Computed values

1. LaHf3N5 (Cmcm): PBE magnetic moment per atom 0.0 Bohr magnetons per atom
2. CaNi4Pt4Al4 (I4/mmm): PBE atomic volume 15 Å³/atom
3. Sc3Tl (Pm-3m): r2SCAN bulk elastic modulus 66 GPa
4. SbTeF (Amm2): r2SCAN+D4 magnetic moment per atom 0.0 Bohr magnetons per atom
5. Ta5WPt2 (P-4m2): PBE atomic volume 17 Å³/atom
6. ZnMn2OF4 (Imm2), start: HSE06: spin-polarised G₀W₀@HSE06 (with PBEsol+U's spin-orbit coupling added) fundamental gap from one-shot GW on top of HSE06 including spin–orbit effects 5.64 eV, CBM spin splitting (G0W0+SOC, HSE06 starting point) 0.00 eV, energy of the lowest unoccupied d state above the CBM (G0W0 on HSE06, with SOC) 3.01 eV
7. K2Mn3S4 (C222): PBEsol formation energy per atom -0.9 eV/atom
8. Cs2Eu2OTe2 (I4/mmm): r2SCAN+rVV10 formation energy per atom -1.9 eV/atom
9. Bi5Se2S3I5 (Cm): r2SCAN+D4 ρ_calc 6.47 g/cm³, signed distance to the hull of all other phases (positive above) 52 meV per atom
10. FeTi2VO7 (P-1), double counting: following, kelvin: 600: PBEsol+DMFT at 600 K magnetic-ion contribution to the states at the poorer edge of that gap 74 %
11. La2GeAs (Cmcm): r2SCAN ρ_calc 6.13 g/cm³, signed distance to the hull of all other phases (positive above) 19 meV per atom, E_coh per atom 5.02 eV/atom, N(EF) 0.42 per eV per atom
12. HgSi2H6 (P21/c): HSE06 calculated Eg 3.3 eV